{"formula": "La3Ir4Zn7", "sg": "C2/m", "xc": "DFT-r2SCAN", "bandwidth of hyperbolic dispersion [eV]": 0.00, "average interband ε₂ between 800 and 2500 nm": 45}
{"formula": "NaPuVF6", "sg": "P-31c", "xc": "r2SCAN+U shifted to the HSE06 gap", "computed absorption edge offset above E_g [eV]": 0.06, "optical absorption edge at 10 μm⁻¹ (direct transitions only) [eV]": 2.85, "α_dir(589 nm) [per μm]": 0.00, "ideal PCE at 0.5 μm absorber thickness (direct transitions only) [%]": 5.9}
{"formula": "La2Al2Ge2C", "sg": "C2/m", "xc": "DFT-r2SCAN", "interband contribution to ε_2 at 0.5 eV": 8.9, "interband contribution to ε_2 at 0.75 eV": 8.2, "interband contribution to ε_2 at 1 eV": 14, "interband contribution to ε_2 at 1.25 eV": 15, "interband contribution to ε_2 at 1.5 eV": 17, "interband contribution to ε_2 at 2 eV": 17}
{"formula": "Ca3SbP", "sg": "C2/m", "xc": "r2SCAN+rVV10", "principal EFG component V_zz at the Sb site [×10²¹ V/m²]": 3.85, "(V_xx − V_yy)/V_zz at the Sb site": 0.91, "unsigned quadrupole coupling constant (QCC) of Sb [MHz]": 50.5, "position of the highest-frequency peak in the antimony NQR spectrum [MHz]": 13.6, "principal EFG component V_zz at the P site [×10²¹ V/m²]": 4.21, "(V_xx − V_yy)/V_zz at the P site": 0.13}